Calculated properties

1. hexagonal tantalum disilicide, (0001)-oriented surface, 8.8 Å film: r2SCAN+SOC (remark: doubtful: it includes the strain energy of another functional's geometry) surface formation energy 2.50 J/m^2
2. hcp rhodium metal [P6$_3$/mmc], (0001)-oriented surface, 11.0 Å film: DFT (LDA) (remark: doubtful: it includes the strain energy of another functional's geometry) surface formation energy 2.57 J/m^2
3. ScInAlN$_3$ [Imm2], (010)-oriented surface, 8.9 Å film: DFT-PBE (remark: doubtful: it includes the strain energy of another functional's geometry) surface formation energy 0.76 J/m^2
4. Pb5S4Se [R-3m], (11-20) surface, 6.3 Å film: DFT-PBEsol surface formation energy 0.62 J/m^2
5. GST124 (GeSb$_2$Te$_4$) [R-3m], (10-11)-oriented surface, 11.0 Å film: DFT-PBEsol surface formation energy 0.34 J/m^2
6. Nowotny–Juza lithium zinc phosphide, (110)-oriented surface, 10.2 Å film: r2SCAN+D3(BJ) surface formation energy 0.92 J/m^2
7. FeCo2 [Cmcm], (001) surface, 4.1 Å film: vdW-DF-cx (remark: doubtful: it includes the strain energy of another functional's geometry) surface formation energy 2.87 J/m^2
8. zinc-blende InP [F-43m], (110) surface, 4.2 Å film: optB86b-vdW (remark: doubtful: it includes the strain energy of another functional's geometry) surface formation energy 0.64 J/m^2 [experiment: surface energy 0.86 J/m² (single crystal, (110) face, indentation bend fracture)]